Calculated properties

formula & case & functional & remark & dTS(Si–H) of the bond formed in the reaction [angstrom] & dTS(H–O) of the bond formed in the reaction [angstrom] & H-H distance at the transition state, for a bond that the reaction breaks [angstrom] & Si–O separation at the saddle point for the bond that breaks [angstrom] & lower bound on the imaginary frequency along the reaction coordinate at the transition state [cm⁻¹] \\
\hline
model Ru native oxide: disordered RuO₂ overlayer on Ru(0001), 3.8 OH per nm² & reaction C4H12NSi* + H2 → C4H13NSi + H* at a full inhibitor layer of bis(dimethylamino)dimethylsilane (bound by SiMe2(NMe2)2 + H* → SiC4H12N* + C2H7N; 1.9 per nm²), 1.57 nm² of surface per supercell & r2SCAN+rVV10 & one patch of a glass that a learned potential made; the reference surface relaxed to a lower form & 1.74 & 1.19 & 1.05 & 1.86 & 1276 \\